Within r2SCAN+rVV10, GaGe2Sb (I-42d) (remark: the crystal is unstable) is found to have an energy to give off solid Sb of -0.03 eV per Sb atom.
Within r2SCAN+rVV10, MgSb2Te4 (#166) (remark: the crystal is unstable) is found to have an energy to give off solid Sb of 0.04 eV per Sb atom.